Simulation summary

Q: What does HSE06 give for an Al vacancy in the near-interface region of Si3N4 on polar-face Al0.25Ga0.75N (depth 5.8 Å into Al0.25Ga0.75N from interface 1 (metal-face Al0.25Ga0.75N(0001)/Si3N4 interface), bonded to 4 N) (remark: one site in one model; the defect moves or rebonds away from this site; this method missed its lab check)?
A: The isotropic HFCC (14N) of the atom with the largest spin population, charge state +2 is 66.7 MHz.

Task: estimate the HSE06 result for an Al vacancy near the interface of pseudomorphic Al0.5Ga0.5N on GaN(0001) (1.6 Å into the Al0.5Ga0.5N from interface 1, the Ga face, (0001), of GaN against Al0.5Ga0.5N, at a site bonded to 4 N) (remark: one site in one model; this method missed its lab check).
Answer: isotropic HFCC (14N) of the atom with the largest spin population, charge state -2 38.0 MHz

Task: estimate the HSE06 result for a Ga vacancy with added H near the interface of pseudomorphic Al0.25Ga0.75N on GaN(0001) (4.2 Å into the Al0.25Ga0.75N from interface 1, the Ga face, (0001), of GaN against Al0.25Ga0.75N) (remark: one site in one model; this method missed its lab check).
Answer: isotropic HFCC (14N) of the atom with the largest spin population, charge state 0 16.0 MHz